First-principles data

Compound, Case, Functional, Remark, Result
"SiO2(101) (α-cristobalite, 4.9 Si–CH3 nm⁻²)", "F atom (bonded to Si of the surface) of reacted WF6 (split into CH3F5W (with CH3 from the slab, with no bond to the surface) and F (on Si)), at a coverage of 0.61/nm²", r²SCAN on r²SCAN+rVV10 geometries, other products may be lower, "ground-state q_Bader(F) -0.85 e; Bader charge on F in the core-hole state, including the charge of the hole -0.04 e; gain in QTAIM electron population of the adsorbate due to the core hole (exaggerates the charge transfer) 0.15"
low-density amorphous InGaZnO4 (4.75 g/cm³), "O atom (bonded to 1 In and 3 Zn; 3.31 Å from the defect) at an O vacancy (charge 0; the missing O was bonded to 3 In; nearest metals In at 1.7 Å, In at 1.9 Å, In at 2.0 Å, Zn at 3.1 Å and Zn at 3.4 Å)", r2SCAN, such values missed their lab check; a learned potential made the glass, C_Q(¹⁷O) 2.75 MHz; electric field gradient asymmetry parameter 0.44